Simulation summary

H interstitial in amorphous InGaZnO4, charge -1, with H bonded to Ga at 1.60 Å, and 2.39 Å from the nearest O by r2SCAN (remark: a learned potential made the glass; this method's wavenumbers just missed their lab check) -> maximum harmonic vibrational wavenumber of H 1683 1/cm, Bader charge of H -0.44 e